First-principles data

Calculations on ordered Rh2As0.5P0.5 in P4/mmm with r2SCAN yield a resistivity times mean free path along worst axis of 11.5 ×10⁻¹⁶ Ω m². With r2SCAN, we obtain for Al2Zn3Y3 in Cmcm a resistivity times mean free path along worst axis of 26.0 ×10⁻¹⁶ Ω m² and a spin polarisation of current of 1 %. Calculations on In9Ni2Ba in P6/mmm with r2SCAN yield a resistivity times mean free path along worst axis of 21.9 ×10⁻¹⁶ Ω m². With r2SCAN, we obtain for LiPrSn in P63mc a resistivity times mean free path along worst axis of 90.6 ×10⁻¹⁶ Ω m². Calculations on MnCo3Ge2 in P-3m1 with r2SCAN yield a resistivity times mean free path along worst axis of 18.9 ×10⁻¹⁶ Ω m² and a spin polarisation of current of 87 %. With r2SCAN, we obtain for YCoRh2Ga4 in R-3m a resistivity times mean free path along worst axis of 68.2 ×10⁻¹⁶ Ω m². With r2SCAN, we obtain for Y8SiSe3S4 in R-3m a resistivity times mean free path along worst axis of 25.8 ×10⁻¹⁶ Ω m². With r2SCAN, we obtain for ZrNiAs in P63/mmc a resistivity times mean free path along worst axis of 14.7 ×10⁻¹⁶ Ω m². With r2SCAN, we obtain for Sn3Nb12Ta in Pmmm a resistivity times mean free path along worst axis of 19.2 ×10⁻¹⁶ Ω m². Calculations on ordered W0.5Mo0.5B in Amm2 with r2SCAN yield a resistivity times mean free path along worst axis of 9.33 ×10⁻¹⁶ Ω m². With r2SCAN, we obtain for V6CrSi in Amm2 a resistivity times mean free path along worst axis of 16.9 ×10⁻¹⁶ Ω m². Calculations on Co3Fe2Mn in P4/mmm with r2SCAN yield a resistivity times mean free path along worst axis of 20.0 ×10⁻¹⁶ Ω m² and a spin polarisation of current of 99 %. Calculations on Gd2RhAl3 in P63/mmc with r2SCAN yield a resistivity times mean free path along worst axis of 49.6 ×10⁻¹⁶ Ω m². Calculations on Ta2RhSe6 in C2/m with r2SCAN+rVV10 yield a resistivity times mean free path along worst axis of 278 ×10⁻¹⁶ Ω m². Calculations on NbTiCu6S8 in P-4m2 with r2SCAN yield a resistivity times mean free path along worst axis of 41.3 ×10⁻¹⁶ Ω m². Calculations on Ga6Fe6Zr in Immm with r2SCAN yield a resistivity times mean free path along worst axis of 24.8 ×10⁻¹⁶ Ω m² and a spin polarisation of current of 54 %.